{"compound": "a free-standing (101) film of 3 cation layers cut from tetragonal (P42/nmc) Hf0.5Zr0.5O2", "system": "indexed on a 3.6 × 3.6 × 5.2 Å cell, Hf and Zr in alternate planes, with 4 × (O replaced by 2 F) on each face per 45 Å² cell", "method": "r²SCAN+rVV10", "remark": "not checked against measurements; the bare film is only metastable; it may have no barrier to the lower form; only metastable", "substitution energy per O replaced with 2 F, relative to the clean slab, with HF as reactant and H2O as by-product (negative if exothermic) [eV]": -1.547, "change in ionization potential relative to the bare film (from the bulk VBM, averaged over both surfaces) [eV]": 2.78}
{"compound": "free-standing HfO2 slab (parent phase: polar orthorhombic Pca21, orientation: (100), cation layers: 6)", "system": "polar axis c, with 2 H2O taken up on each face per 25 Å² cell", "method": "r²SCAN+rVV10", "remark": "this method missed its lab check; the bare film is only metastable", "ΔE_ads per H2O vs. the bare slab (exothermic if negative) [eV]": -1.606}
{"compound": "T-phase (P42/nmc) ZrO2 (112) film with 8 layers of metal ions and vacuum on both sides", "system": "indexed on a 3.6 × 3.6 × 5.2 Å cell, with 1 HF taken up on each face per 37 Å² cell", "method": "one-shot HSE06 on r²SCAN+rVV10 orbitals and geometries", "remark": "not checked against measurements; the bare film is only metastable; it may have no barrier to the lower form; only metastable", "ΔE_ads per HF vs. the bare slab (exothermic if negative) [eV]": -2.705}